DFT results

compound & case & method & remark & energy of the substitutional O above the most stable state of O there [eV] & energy of the interstitial O above the most stable state of O there [eV] \\
\hline
O diffusion along the coincidence interface of Mo(110) with two sheets of graphene & matched at 16:22 surface cells, rotated by 6.2°, graphene strained by -0.1% and -2.6% & RPBE+D4 & the same calculation in r2SCAN missed its lab check; an idealized interface; its electronic state is unsure; its dispersion energy is unsure & 1.47 & 0.00 \\